DFT results

* HfTiBN (space group R3m, #160), C<sub>N</sub> center, doped with 25% carbon: DFT (PBEsol) cell parameter a 3.163 Å, c-axis length 15.87 Å, doped-site bond distance d<sub>avg</sub>, averaged over the 6 nearest neighbours 2.222 Å, volumetric strain based on volume per atom 0.798 %
* SrCaCu<sub>3</sub>O<sub>5</sub> (space group Imm2, #44): DFT (PBEsol) calculated VBM–CBM gap 0.0 eV
* K<sub>2</sub>O<sub>6</sub>BrCl (space group R3m, #160): r²SCAN+D3(BJ)-ATM average ε<sub>∞</sub> 2.581, directionally averaged long-wavelength refractive index 1.607, birefringence (n<sub>e</sub> − n<sub>o</sub>) -0.130
* Ti3WCu4 (space group I4mm): DFT (PBE) formation enthalpy 0.0 eV atom⁻¹
* HfSSe (space group C2/m, #12), isolated sheet, 1 ML: DFT (r2SCAN) electron affinity χ 5.1 eV
* SnPtS<sub>4</sub> (space group P2/m, #10): DFT (r2SCAN) calculated VBM–CBM gap 0.9 eV
* SiO<sub>2</sub> (space group I-4, #82), (110)-oriented surface, 18.8 Å slab: CHGNet 0.3.0 (machine-learned potential) surface energy σ 1.6 J m-2 [expt.: SiO2 (phase not stated): mean surface energy 0.287 J/m² (surface free energy in vacuo)]
* Sr2ZrTiO6 (space group Fm-3m): DFT (PBE) highest Γ-point phonon frequency of the simulation cell 813.7 cm^-1
* FeCl<sub>3</sub>, isolated sheet: DFT (r2SCAN) (remark: not the ground state) E<sub>vac</sub> − E<sub>VBM</sub> 7.8 eV
* ordered ZnS<sub>0.5</sub>Te<sub>0.5</sub> (space group P3m1, #156): DFT (PBEsol) atomic volume 23 Å³ per atom
* rhombohedral MoS<sub>2</sub>, isolated sheet, layer count 4: DFT-LDA (remark: doubtful) electron affinity χ 4.7 eV [expt.: MoS2 (P63/mmc): electron affinity 4 eV]
* AuAg<sub>9</sub>InSn (space group P4mm, #99), neutral Va<sub>Ag</sub> center (next to 8 Ag and 4 Au), 24 atoms per supercell, pure elements as reference: rSCAN (remark: doubtful: it includes the strain energy of another functional's geometry) E<sub>f</sub> 0.8 eV